Relaxed structures from a DFT study of Cr on Al's site at the threading edge (a-type) dislocation in AlN (P63mc)

They can include metastable forms and reference structures, such as a clean host or a free molecule. Learned potentials proposed many of the starting structures, and made any amorphous part.

The defect in the dipole's cell (Al339CrN340, net moment 3 μB), relaxed in r2SCAN:
680
Lattice="26.4386 0 -0.0002 1.6211 26.9622 -0.0001 0 0 9.9566" pbc="T T T"
Al 18.097 19.391 0.003
Al 16.845 22.177 0.002
Al 18.712 24.691 0
N 9 9.065 1.821
N 22.243 16.188 1.834
N 23.629 18.939 1.826
N 19.966 22.014 1.806
N 22.149 0.146 1.9
N 18.88 0.207 1.901
N 25.446 0.234 1.899
N 2.336 0.407 1.897
N 15.548 0.406 1.9
N 5.659 0.587 1.898
N 12.234 0.594 1.9
N 8.95 0.675 1.9
N 20.543 2.826 1.895
N 23.774 2.821 1.895
N 0.605 2.915 1.896
N 17.294 2.922 1.899
N 3.921 3.085 1.897
N 13.986 3.109 1.9
N 7.282 3.301 1.901
N 10.632 3.32 1.902
N 18.991 5.532 1.894
N 22.17 5.478 1.891
N 25.355 5.506 1.892
N 2.14 5.624 1.897
N 15.783 5.665 1.899
N 5.432 5.84 1.904
N 12.495 5.892 1.907
N 8.983 6.253 1.932
N 20.659 8.195 1.883
N 23.723 8.172 1.882
N 17.621 8.311 1.885
N 26.779 8.251 1.882
N 3.346 8.435 1.88
N 14.642 8.506 1.882
N 6.23 8.724 1.858
N 11.778 8.786 1.856
N 22.206 10.877 1.874
N 25.196 10.909 1.873
N 19.229 10.98 1.877
N 1.706 11.088 1.876
N 16.3 11.19 1.881
N 4.611 11.345 1.872
N 13.397 11.414 1.873
N 7.501 11.613 1.858
N 10.496 11.636 1.858
N 20.746 13.624 1.866
N 23.701 13.559 1.861
N 26.622 13.737 1.87
N 17.851 13.885 1.881
N 3.084 13.997 1.875
N 14.93 14.082 1.878
N 6.007 14.224 1.871
N 9 14.312 1.869
N 11.997 14.261 1.872
N 25.124 16.355 1.855
N 19.404 16.578 1.881
N 1.559 16.653 1.874
N 16.465 16.76 1.881
N 4.495 16.864 1.876
N 13.511 16.915 1.879
N 7.488 16.978 1.876
N 10.508 16.994 1.877
N 21.07 19.24 1.878
N 26.387 19.295 1.869
N 18.088 19.42 1.884
N 2.891 19.496 1.877
N 5.917 19.624 1.88
N 15.095 19.566 1.884
N 8.982 19.679 1.882
N 12.051 19.659 1.884
N 24.039 21.761 1.901
N 27.372 22.026 1.892
N 4.168 22.201 1.89
N 16.841 22.164 1.899
N 7.363 22.308 1.889
N 10.533 22.338 1.89
N 13.69 22.287 1.892
N 22.11 24.416 1.911
N 25.473 24.499 1.903
N 2.385 24.701 1.896
N 18.714 24.685 1.908
N 5.683 24.871 1.894
N 15.419 24.859 1.898
N 8.939 24.971 1.895
N 12.172 24.968 1.896
Al 22.25 17.903 2.446
Al 22.685 20.449 2.442
Al 18.387 21.2 2.438
Al 20.335 23.72 2.444
Al 18.904 2.019 2.475
Al 22.155 1.959 2.474
Al 25.425 2.036 2.475
Al 2.295 2.199 2.476
Al 15.602 2.202 2.477
Al 5.631 2.388 2.477
Al 12.276 2.4 2.477
Al 8.958 2.489 2.477
Al 20.569 4.626 2.477
Al 23.767 4.62 2.477
Al 0.551 4.709 2.478
Al 17.36 4.722 2.478
Al 3.823 4.872 2.481
Al 14.097 4.901 2.481
Al 7.173 5.086 2.504
Al 10.734 5.116 2.497
Al 19.103 7.33 2.481
Al 22.184 7.274 2.479
Al 25.276 7.302 2.48
Al 1.911 7.415 2.482
Al 16.056 7.46 2.483
Al 4.917 7.607 2.485
Al 13.077 7.657 2.485
Al 7.759 7.916 2.489
Al 10.271 7.959 2.496
Al 20.69 9.985 2.479
Al 23.71 9.96 2.477
Al 26.721 10.042 2.478
Al 17.703 10.109 2.481
Al 3.242 10.232 2.478
Al 14.769 10.309 2.479
Al 6.145 10.503 2.474
Al 11.872 10.558 2.475
Al 9.005 10.764 2.473
Al 22.208 12.653 2.474
Al 25.205 12.687 2.474
Al 19.233 12.767 2.478
Al 1.706 12.88 2.475
Al 16.327 12.995 2.477
Al 4.613 13.135 2.475
Al 13.41 13.201 2.477
Al 7.524 13.364 2.478
Al 10.487 13.385 2.478
Al 23.722 15.314 2.468
Al 20.73 15.391 2.473
Al 26.64 15.518 2.471
Al 17.873 15.692 2.477
Al 3.089 15.791 2.475
Al 14.943 15.874 2.478
Al 6.02 15.998 2.478
Al 11.991 16.034 2.479
Al 9.002 16.082 2.478
Al 25.096 18.118 2.462
Al 1.484 18.447 2.474
Al 19.519 18.404 2.472
Al 4.439 18.648 2.476
Al 16.549 18.552 2.48
Al 13.549 18.7 2.478
Al 7.463 18.759 2.476
Al 10.512 18.775 2.477
Al 25.836 21.026 2.456
Al 2.613 21.266 2.467
Al 5.797 21.404 2.472
Al 12.098 21.444 2.475
Al 15.231 21.35 2.473
Al 8.956 21.463 2.474
Al 23.829 23.573 2.467
Al 27.207 23.805 2.469
Al 17.017 23.949 2.471
Al 4.076 23.984 2.471
Al 7.332 24.096 2.473
Al 10.552 24.128 2.474
Al 13.767 24.077 2.474
Al 22.126 26.26 2.472
Al 25.436 26.311 2.472
Al 2.33 26.491 2.473
Al 18.79 26.471 2.471
Al 5.653 26.664 2.473
Al 15.474 26.654 2.474
Al 8.94 26.77 2.474
Al 12.196 26.768 2.475
N 7.726 7.833 4.343
N 10.3 7.859 4.345
N 9.008 10.733 4.33
N 23.73 15.288 4.342
N 22.238 17.852 4.308
N 25.089 18.099 4.331
N 18.902 2.039 4.387
N 22.155 1.977 4.386
N 25.427 2.061 4.385
N 2.297 2.228 4.386
N 15.602 2.227 4.388
N 5.637 2.416 4.391
N 12.274 2.424 4.392
N 8.96 2.511 4.392
N 20.57 4.638 4.381
N 23.767 4.633 4.381
N 0.549 4.727 4.381
N 17.364 4.735 4.384
N 3.82 4.895 4.386
N 14.103 4.919 4.388
N 7.196 5.123 4.394
N 10.726 5.143 4.396
N 19.108 7.325 4.373
N 22.185 7.274 4.372
N 25.273 7.302 4.371
N 1.899 7.409 4.37
N 16.071 7.447 4.371
N 4.888 7.584 4.363
N 13.11 7.628 4.365
N 20.687 9.974 4.367
N 23.712 9.952 4.365
N 26.728 10.029 4.365
N 17.696 10.091 4.369
N 3.25 10.212 4.365
N 14.765 10.286 4.368
N 6.151 10.475 4.356
N 11.869 10.527 4.355
N 22.205 12.638 4.358
N 19.216 12.743 4.363
N 25.217 12.67 4.358
N 1.723 12.86 4.363
N 16.314 12.971 4.369
N 4.629 13.113 4.363
N 13.398 13.179 4.365
N 7.534 13.343 4.353
N 10.482 13.365 4.354
N 20.711 15.359 4.35
N 26.652 15.499 4.355
N 17.861 15.667 4.369
N 3.102 15.77 4.364
N 14.934 15.856 4.37
N 6.03 15.983 4.363
N 11.984 16.02 4.365
N 9.003 16.07 4.362
N 1.477 18.429 4.364
N 19.508 18.367 4.366
N 16.554 18.542 4.375
N 4.436 18.639 4.369
N 13.549 18.692 4.373
N 7.463 18.755 4.37
N 10.511 18.771 4.371
N 22.634 20.529 4.375
N 25.81 21.036 4.389
N 18.411 21.197 4.366
N 2.6 21.273 4.383
N 5.792 21.413 4.38
N 12.103 21.449 4.38
N 15.245 21.352 4.382
N 8.956 21.471 4.379
N 23.822 23.597 4.396
N 20.351 23.74 4.374
N 27.203 23.83 4.387
N 4.075 24.007 4.384
N 17.023 23.966 4.39
N 7.334 24.115 4.383
N 10.555 24.143 4.383
N 13.771 24.092 4.386
N 22.123 26.277 4.394
N 25.436 26.338 4.389
N 2.332 26.522 4.386
N 18.792 26.5 4.386
N 5.656 26.692 4.387
N 15.473 26.678 4.389
N 8.943 26.792 4.387
N 12.197 26.788 4.388
Al 5.422 5.85 4.942
Al 12.512 5.899 4.94
Al 8.992 6.311 4.863
Al 9.003 9.006 4.943
Al 23.58 18.914 4.942
Al 18.877 0.236 4.965
Al 22.151 0.171 4.962
Al 25.45 0.264 4.962
Al 2.339 0.438 4.963
Al 15.546 0.435 4.966
Al 5.662 0.612 4.962
Al 12.233 0.616 4.963
Al 8.951 0.694 4.962
Al 20.543 2.845 4.963
Al 23.777 2.842 4.962
Al 0.607 2.941 4.962
Al 17.293 2.945 4.962
Al 3.922 3.113 4.96
Al 13.987 3.133 4.961
Al 7.283 3.33 4.954
Al 10.633 3.343 4.955
Al 18.996 5.541 4.962
Al 22.171 5.488 4.963
Al 25.353 5.519 4.961
Al 2.132 5.637 4.957
Al 15.795 5.674 4.957
Al 20.66 8.192 4.966
Al 23.723 8.171 4.965
Al 26.778 8.247 4.965
Al 17.624 8.302 4.966
Al 3.341 8.422 4.965
Al 14.649 8.488 4.966
Al 6.234 8.692 4.956
Al 11.774 8.747 4.957
Al 22.205 10.867 4.967
Al 25.203 10.899 4.966
Al 19.221 10.964 4.968
Al 1.718 11.072 4.965
Al 16.292 11.169 4.966
Al 4.625 11.323 4.963
Al 13.386 11.389 4.965
Al 7.515 11.584 4.962
Al 10.488 11.607 4.963
Al 23.707 13.543 4.965
Al 20.734 13.603 4.967
Al 26.636 13.72 4.963
Al 17.838 13.86 4.965
Al 3.102 13.975 4.963
Al 14.917 14.059 4.967
Al 6.023 14.203 4.965
Al 11.986 14.241 4.967
Al 9.002 14.296 4.964
Al 22.24 16.165 4.958
Al 25.125 16.339 4.959
Al 19.398 16.543 4.963
Al 1.567 16.632 4.963
Al 16.461 16.74 4.97
Al 4.503 16.847 4.967
Al 13.504 16.899 4.97
Al 7.492 16.968 4.967
Al 10.506 16.984 4.968
Al 21.101 19.13 4.984
Al 26.355 19.27 4.967
Al 18.111 19.401 4.977
Al 2.875 19.484 4.97
Al 5.911 19.619 4.969
Al 15.101 19.555 4.975
Al 8.981 19.677 4.969
Al 12.053 19.654 4.97
Al 24.023 21.768 4.957
Al 27.36 22.038 4.963
Al 4.163 22.213 4.966
Al 16.851 22.173 4.971
Al 7.362 22.319 4.966
Al 10.535 22.346 4.967
Al 13.697 22.293 4.97
Al 22.119 24.445 4.961
Al 25.477 24.527 4.963
Al 2.385 24.728 4.964
Al 18.704 24.721 4.968
Al 5.685 24.894 4.965
Al 15.418 24.879 4.969
Al 8.941 24.988 4.965
Al 12.172 24.983 4.966
Al 19.871 22.106 5.099
N 6.23 8.724 6.836
N 11.778 8.786 6.835
N 9 9.065 6.8
N 7.501 11.613 6.836
N 10.496 11.636 6.836
N 20.746 13.623 6.845
N 23.701 13.559 6.839
N 26.622 13.737 6.848
N 6.007 14.224 6.849
N 9 14.312 6.848
N 22.244 16.188 6.813
N 25.124 16.356 6.833
N 23.627 18.942 6.801
N 26.387 19.296 6.847
N 22.15 0.147 6.878
N 18.879 0.207 6.881
N 25.446 0.234 6.877
N 2.336 0.407 6.875
N 15.55 0.405 6.878
N 5.659 0.587 6.876
N 12.235 0.593 6.878
N 8.95 0.675 6.878
N 20.543 2.826 6.874
N 23.774 2.821 6.873
N 0.605 2.915 6.874
N 17.294 2.922 6.877
N 3.921 3.085 6.876
N 13.986 3.109 6.878
N 7.282 3.301 6.879
N 10.632 3.319 6.88
N 18.991 5.532 6.872
N 22.17 5.478 6.87
N 25.355 5.506 6.87
N 2.14 5.624 6.875
N 15.783 5.665 6.878
N 5.432 5.84 6.883
N 12.496 5.892 6.886
N 8.983 6.253 6.91
N 20.659 8.195 6.862
N 23.723 8.172 6.861
N 17.621 8.311 6.863
N 26.779 8.251 6.861
N 3.346 8.435 6.858
N 14.642 8.506 6.86
N 22.206 10.877 6.852
N 25.196 10.909 6.851
N 19.229 10.98 6.855
N 1.706 11.088 6.854
N 16.3 11.19 6.859
N 4.611 11.345 6.85
N 13.397 11.414 6.851
N 17.851 13.885 6.859
N 3.084 13.997 6.853
N 14.93 14.082 6.856
N 11.997 14.261 6.85
N 19.402 16.577 6.859
N 1.559 16.653 6.853
N 16.465 16.76 6.858
N 4.495 16.864 6.854
N 13.511 16.916 6.857
N 7.488 16.979 6.854
N 10.508 16.994 6.855
N 21.069 19.229 6.856
N 18.09 19.421 6.856
N 2.891 19.496 6.855
N 5.917 19.624 6.859
N 15.096 19.566 6.864
N 8.983 19.679 6.86
N 12.052 19.658 6.862
N 24.038 21.763 6.877
N 19.987 22.004 6.887
N 27.372 22.026 6.869
N 4.168 22.201 6.868
N 16.853 22.159 6.866
N 7.363 22.308 6.867
N 10.534 22.338 6.868
N 13.694 22.286 6.869
N 22.111 24.417 6.883
N 25.473 24.499 6.881
N 2.385 24.701 6.874
N 18.718 24.684 6.875
N 5.684 24.871 6.873
N 15.421 24.857 6.876
N 8.939 24.971 6.873
N 12.172 24.967 6.874
Al 23.722 15.314 7.447
Al 26.639 15.518 7.45
Al 22.251 17.903 7.429
Al 25.094 18.12 7.44
Al 22.683 20.454 7.424
Al 25.836 21.027 7.434
Al 18.397 21.191 7.449
Al 2.613 21.266 7.444
Al 5.797 21.404 7.45
Al 23.828 23.574 7.444
Al 20.346 23.72 7.445
Al 27.207 23.805 7.447
Al 17.021 23.944 7.448
Al 4.076 23.984 7.449
Al 22.127 26.259 7.448
Al 25.436 26.312 7.45
Al 18.904 2.019 7.455
Al 22.155 1.959 7.453
Al 25.425 2.036 7.453
Al 2.295 2.199 7.454
Al 15.603 2.201 7.456
Al 5.631 2.388 7.455
Al 12.276 2.399 7.455
Al 8.959 2.488 7.455
Al 20.569 4.626 7.456
Al 23.767 4.62 7.455
Al 0.551 4.709 7.456
Al 17.36 4.722 7.457
Al 3.823 4.872 7.459
Al 14.097 4.9 7.459
Al 7.173 5.086 7.482
Al 10.734 5.116 7.476
Al 19.103 7.329 7.459
Al 22.184 7.274 7.457
Al 25.276 7.302 7.458
Al 1.911 7.415 7.461
Al 16.056 7.46 7.462
Al 4.917 7.607 7.463
Al 13.077 7.656 7.463
Al 7.759 7.916 7.467
Al 10.271 7.959 7.474
Al 20.69 9.985 7.457
Al 23.71 9.96 7.456
Al 26.721 10.042 7.457
Al 17.702 10.109 7.459
Al 3.242 10.232 7.456
Al 14.769 10.309 7.457
Al 6.145 10.503 7.452
Al 11.872 10.558 7.454
Al 9.005 10.764 7.451
Al 22.208 12.653 7.452
Al 25.205 12.687 7.453
Al 19.233 12.767 7.456
Al 1.706 12.88 7.453
Al 16.327 12.995 7.456
Al 4.613 13.135 7.453
Al 13.41 13.201 7.455
Al 7.524 13.364 7.456
Al 10.487 13.385 7.457
Al 20.73 15.391 7.452
Al 17.872 15.691 7.455
Al 3.089 15.791 7.453
Al 14.943 15.874 7.456
Al 6.02 15.998 7.456
Al 11.991 16.034 7.457
Al 9.002 16.082 7.457
Al 1.483 18.447 7.453
Al 19.517 18.402 7.452
Al 4.438 18.648 7.454
Al 16.551 18.553 7.457
Al 13.549 18.7 7.457
Al 7.463 18.759 7.455
Al 10.512 18.775 7.456
Al 12.099 21.444 7.453
Al 15.237 21.352 7.454
Al 8.956 21.463 7.452
Al 7.333 24.096 7.451
Al 10.553 24.128 7.453
Al 13.768 24.076 7.453
Al 2.33 26.491 7.452
Al 18.791 26.467 7.457
Al 5.653 26.664 7.452
Al 15.475 26.653 7.453
Al 8.94 26.77 7.452
Al 12.197 26.767 7.453
N 25.273 7.302 9.35
N 1.899 7.409 9.348
N 16.071 7.447 9.35
N 4.888 7.584 9.342
N 13.111 7.628 9.343
N 7.726 7.833 9.322
N 10.299 7.859 9.323
N 20.687 9.974 9.345
N 23.712 9.952 9.344
N 26.728 10.03 9.343
N 17.696 10.09 9.347
N 3.249 10.213 9.344
N 14.765 10.286 9.347
N 6.151 10.475 9.334
N 11.869 10.526 9.334
N 9.008 10.733 9.308
N 22.205 12.639 9.337
N 19.216 12.743 9.341
N 25.217 12.67 9.336
N 1.723 12.86 9.341
N 16.313 12.971 9.347
N 4.629 13.113 9.341
N 13.398 13.178 9.343
N 7.534 13.343 9.331
N 10.482 13.365 9.332
N 23.728 15.291 9.32
N 20.71 15.359 9.329
N 26.652 15.499 9.334
N 17.86 15.666 9.348
N 3.102 15.77 9.343
N 14.932 15.854 9.348
N 6.03 15.983 9.341
N 11.983 16.02 9.343
N 9.003 16.07 9.341
N 22.231 17.86 9.29
N 25.09 18.098 9.309
N 1.478 18.429 9.342
N 19.502 18.367 9.347
N 4.437 18.639 9.347
N 7.462 18.755 9.348
N 10.51 18.771 9.35
N 18.901 2.037 9.366
N 22.156 1.979 9.364
N 25.428 2.061 9.363
N 2.297 2.229 9.364
N 15.602 2.225 9.367
N 5.637 2.416 9.369
N 12.273 2.424 9.37
N 8.96 2.512 9.37
N 20.57 4.637 9.36
N 23.767 4.634 9.359
N 0.549 4.727 9.36
N 17.364 4.735 9.362
N 3.82 4.895 9.364
N 14.103 4.918 9.367
N 7.196 5.123 9.372
N 10.726 5.143 9.374
N 19.108 7.325 9.351
N 22.185 7.274 9.351
N 16.545 18.535 9.352
N 13.546 18.692 9.352
N 22.672 20.525 9.351
N 25.819 21.038 9.367
N 18.335 21.177 9.359
N 2.603 21.274 9.361
N 5.793 21.413 9.358
N 12.099 21.45 9.358
N 15.233 21.356 9.362
N 8.955 21.471 9.357
N 23.828 23.599 9.375
N 20.363 23.795 9.365
N 27.205 23.831 9.365
N 4.075 24.007 9.362
N 17.018 23.967 9.367
N 7.334 24.115 9.361
N 10.554 24.144 9.362
N 13.768 24.093 9.364
N 22.129 26.283 9.371
N 25.438 26.339 9.367
N 2.333 26.522 9.364
N 18.788 26.489 9.371
N 5.656 26.692 9.365
N 15.472 26.679 9.367
N 8.943 26.793 9.365
N 12.196 26.789 9.366
Al 8.992 6.311 9.841
Al 18.874 0.23 9.941
Al 22.155 0.174 9.94
Al 25.451 0.265 9.94
Al 2.339 0.438 9.942
Al 15.547 0.43 9.944
Al 5.662 0.612 9.941
Al 12.233 0.616 9.941
Al 8.95 0.695 9.94
Al 20.542 2.844 9.941
Al 23.777 2.843 9.941
Al 0.607 2.942 9.94
Al 17.293 2.943 9.941
Al 3.922 3.113 9.938
Al 13.987 3.132 9.939
Al 7.283 3.33 9.933
Al 10.633 3.343 9.933
Al 18.996 5.541 9.94
Al 22.171 5.488 9.941
Al 25.353 5.519 9.939
Al 2.132 5.638 9.936
Al 15.795 5.673 9.935
Al 5.422 5.85 9.92
Al 12.512 5.898 9.918
Al 20.66 8.192 9.944
Al 23.722 8.171 9.943
Al 26.778 8.247 9.943
Al 17.624 8.302 9.944
Al 3.341 8.422 9.943
Al 14.649 8.488 9.944
Al 6.234 8.692 9.935
Al 11.774 8.747 9.935
Al 9.003 9.006 9.921
Al 22.205 10.867 9.945
Al 25.202 10.899 9.944
Al 19.221 10.964 9.946
Al 1.718 11.072 9.943
Al 16.291 11.169 9.944
Al 4.625 11.323 9.941
Al 13.386 11.389 9.943
Al 7.515 11.584 9.94
Al 10.488 11.606 9.941
Al 23.706 13.544 9.943
Al 20.734 13.604 9.945
Al 26.636 13.72 9.942
Al 17.838 13.86 9.943
Al 3.102 13.975 9.942
Al 14.916 14.058 9.946
Al 6.023 14.203 9.943
Al 11.986 14.24 9.945
Al 9.002 14.296 9.943
Al 22.237 16.17 9.935
Al 25.125 16.339 9.938
Al 19.398 16.544 9.941
Al 1.567 16.632 9.941
Al 16.458 16.737 9.949
Al 4.503 16.847 9.945
Al 13.504 16.899 9.948
Al 7.491 16.968 9.945
Al 10.505 16.984 9.946
Al 23.581 18.914 9.921
Al 26.356 19.27 9.944
Al 2.875 19.484 9.948
Al 5.911 19.619 9.947
Al 8.98 19.677 9.947
Al 12.051 19.654 9.948
Al 24.036 21.766 9.934
Al 27.364 22.038 9.942
Al 4.163 22.214 9.944
Al 7.361 22.319 9.945
Al 10.533 22.346 9.945
Al 13.692 22.294 9.948
Al 22.134 24.457 9.946
Al 25.48 24.529 9.941
Al 2.386 24.729 9.943
Al 5.685 24.894 9.943
Al 15.418 24.879 9.945
Al 8.94 24.989 9.943
Al 12.172 24.984 9.944
Al 21.095 19.159 9.952
Al 15.098 19.557 9.95
Cr 20.012 21.987 9.954
